Calculated properties

crystal & space group & system & method & remark & result \\
\hline
(100)-oriented CoPdNi surface & C2/m, monoclinic & thickness t = 5.3 Å & DFT-HSE06 & - & magnetic moment per atom 1.2 μ_B/atom \\
ordered Al$_{0.5}$In$_{0.25}$Ga$_{0.25}$Se$_{0.5}$S$_{0.5}$ & Cm, monoclinic & - & r²SCAN+D3(BJ) & doubtful & electron effective mass m* 0.56 m_0 \\
CaPtPdGa2 & P4/nmm & (100) surface, 8.2 Å film & DFT (LDA) & - & calculated E$_{gap}$ 0.0 eV \\
ilmenite-type MgGeO$_{3}$ & - & $\mathrm{In_{Mg}}$, 1 out of 8 & DFT-HSE06 & doubtful: it includes the strain energy of another functional's geometry & substitution energy 5.9 eV \\
Y2AgSn & P4/mmm & neutral Sn vacancy, 32-atom cell, from the pure elements & DFT-HSE06 & doubtful: it includes the strain energy of another functional's geometry & E$_{f}$ 2.4 eV \\
Ta2WMoSe8 & P-6m2 & neutral Mo-on-Se antisite (site 2 of 4), 36-atom cell & r²SCAN+rVV10 & - & density of states within about 0.4 eV of the Fermi energy 0.437 states/eV per atom \\
ordered AlP$_{0.5}$As$_{0.5}$ & - & (110)-oriented film, thickness ~8 Å, N replacing the outermost As atoms & HISS+SOC & - & calculated E$_{gap}$ 2.2 eV \\
In$_{3}$Ga$_{3}$P$_{2}$As$_{4}$ & Pm, monoclinic & - & DFT-r2SCAN & - & harmonic mean of the directional hole effective masses 0.105 m_0; Hill shear modulus 38.49 GPa; VRH-averaged elastic modulus E 97.18 GPa; E$_{mix}$ (ref. In$_{3}$PAs$_{2}$ and Ga$_{3}$PAs$_{2}$, both Pm) 25.74 meV per atom; ν$_{H}$ 0.262; empirically estimated Vickers hardness 5.813 GPa \\
BaAuZn$_{2}$Ga & I4mm, tetragonal & - & r²SCAN+D4 & - & density of states within about 0.4 eV of the Fermi energy 0.450 states/eV per atom \\
InSb5Te9 & P3m1 & - & PBEsol0 & doubtful & calculated width of the largest electronic gap close to E$_{F}$ 0.747 eV; calculated ε(lowest unoccupied) − ε(highest occupied) 0.747 eV \\
TaNb$_{2}$Mo$_{3}$ & Amm2, orthorhombic & - & r²SCAN+SOC & - & density of states within about 0.2 eV of the Fermi energy 0.647 states/eV per atom \\
ordered Sn$_{0.3}$Ge$_{0.6}$Si$_{0.1}$ & Cm, monoclinic & - & SOGGA & - & density of states within about 0.4 eV of the Fermi energy 0.065 states/eV per atom \\
ordered Ta$_{0.5}$Nb$_{0.5}$W$_{3}$ & Imm2, orthorhombic & - & DFT-r2SCAN & - & unit-cell parameter a 3.194 Å; b 4.518 Å; cell length c 18.09 Å; ρ$_{calc}$ 17.51 g/cm³; mean NN distance 2.750 Å; shortest interatomic contact 2.737 Å \\
(100)-oriented Pt$_{3}$In surface & I4/mmm, tetragonal & thickness t = 4.1 Å & MS-B86bl & - & density of states within about 0.2 eV of the Fermi energy 0.952 states/eV per atom \\
SrMg$_{6}$Ga$_{2}$ & P4/mmm, tetragonal & $\mathrm{V_{Mg}}^{×}$ (site 3 of 3), 36-site supercell & DFT (LDA) & - & density of states within about 0.4 eV of the Fermi energy 0.432 states/eV per atom \\
Ti2MnSeS5 & Cm & - & r²SCAN+rVV10 & - & ρ$_{calc}$ 3.690 g/cm³; mean NN distance 2.380 Å; unit-cell parameter a 12.91 Å; b 3.423 Å; cell length c 8.354 Å; conventional unit cell angle β 108.1 deg \\